First-principles data

Q: What does HSE give for Si on Hf's site next to a vacancy of O in monoclinic HfO2 [P21/c] (on the O site with 3 Hf neighbours at a mean 2.08 Å, net spin 0 μB at charge 0 and 1 μB at charge -1) (remark: one vibration describes it poorly; the host also self-traps holes; such values missed their lab check)?
A: The spectral width of the emission at T = 0 K (h⁺ capture, initial q = -1) is 0.38 eV.

Q: What does GGA-PBEsol give for the band of the bend of OH bonded to Hf and Si (one mode per cell) at the reacting site after the step O-HfBr3* + H → O-HfBr2* + HBr (earlier: HfBr4 binds at O-H and loses Br as HBr) on α-cristobalite SiO2(101) surface with 4.9 single silanol groups per nm² (1.6 nm² per periodic cell) (remark: such values missed their lab check in r2SCAN+rVV10; the product may have lower forms)?
A: The harmonic vibrational frequency is 1097 cm⁻¹.